- NaRhS2 (sodium rhodium sulfide) in P-3m1, No. 164: HSE06 (remark: without LO-TO splitting) top optical phonon 337 cm⁻¹
- CsAgCdS2 in I-4m2: BLYP (remark: without LO-TO splitting) top optical phonon 220 cm⁻¹
- CrNi3S4 (chromium nickel sulfide) in P-43m, No. 215: PBEsol (remark: without LO-TO splitting) top optical phonon 464 cm⁻¹
- Ti-Ag-Ni compound Ti3Ag3Ni2 in R-3m, No. 166: SevenNet-l3i5 (machine-learned potential) (remark: without LO-TO splitting) top optical phonon 242 cm⁻¹
- Fe-Pd-Cu compound FePd8Cu2 in C2/m, No. 12: EAM (force field) (remark: without LO-TO splitting) top optical phonon 215 cm⁻¹
- MnCr2Co5 in Cmmm: PBEsol (remark: without LO-TO splitting) top optical phonon 317 cm⁻¹
- RbGeCl3 in Pmn21: PET-MAD-S 1.6 (machine-learned potential) (remark: without LO-TO splitting) top optical phonon 294 cm⁻¹
- Cd4HgZnS6 (cadmium mercury zinc sulfide) in P3m1, No. 156: PBEsol (remark: without LO-TO splitting) top optical phonon 322 cm⁻¹
- Rh-Ni-Cu compound RhNi6Cu in P4/mmm, No. 123: PET-OMat-S (machine-learned potential) (remark: without LO-TO splitting) top optical phonon 276 cm⁻¹
- W-Ni compound WNi2 in C2/m, No. 12: PET-OMat-S (machine-learned potential) (remark: without LO-TO splitting) top optical phonon 242 cm⁻¹
- InPbSb in R3m: PET-OMAD-S (machine-learned potential) (remark: without LO-TO splitting) top optical phonon 120 cm⁻¹
- Nb-Cr compound Nb3Cr5 in Cmmm, No. 65: PET-OMat-S (machine-learned potential) (remark: without LO-TO splitting) top optical phonon 293 cm⁻¹
- La5ScAs6 (lanthanum scandium arsenide) in C2/m, No. 12: PET-OMAD-S (machine-learned potential) (remark: without LO-TO splitting) top optical phonon 165 cm⁻¹
- V2InN (vanadium indium nitride) in P63/mmc, No. 194: PBEsol (remark: without LO-TO splitting) top optical phonon 629 cm⁻¹
- TaRhNi2 in P4/mmm: HSE06 (remark: without LO-TO splitting) top optical phonon 258 cm⁻¹
- Ta-Al-Sn compound Ta4AlSn in I422, No. 97: PET-OMAD-S (machine-learned potential) (remark: without LO-TO splitting) top optical phonon 424 cm⁻¹
- Ti2CrIr2NiAl2 in P-4m2: PBEsol (remark: without LO-TO splitting) top optical phonon 357 cm⁻¹
- Ta2RhIrBa2F2 in P-4m2, No. 115: PET-MAD-S 1.6 (machine-learned potential) (remark: without LO-TO splitting) top optical phonon 193 cm⁻¹
- Nb-Fe-Pd compound Nb6FePd in Pm-3, No. 200: PET-OMat-S (machine-learned potential) (remark: without LO-TO splitting) top optical phonon 283 cm⁻¹
- Sc-Cu-Zn compound ScCu2Zn in P4/mmm, No. 123: BEEF-vdW (remark: without LO-TO splitting) top optical phonon 213 cm⁻¹
- AlB2-type VB2, ε_biax = -2.4% in the (0001) plane, all other strains zero: PBEsol (remark: without LO-TO splitting) top optical phonon 1040 cm⁻¹
- Li3AgAl4O8 (lithium silver aluminum oxide) in R-3m, No. 166: PBEsol (remark: without LO-TO splitting) top optical phonon 783 cm⁻¹
- Eu-Pd-Ag compound Eu2Pd2Ag in C2/c, No. 15: PBEsol (remark: without LO-TO splitting) top optical phonon 187 cm⁻¹
- C14H8N2 in P21, No. 4, at 1.5 GPa: r2SCAN+D3(BJ) (remark: doubtful: this method may have relaxed the cell to another structure than the given one; without LO-TO splitting) top optical phonon 3256 cm⁻¹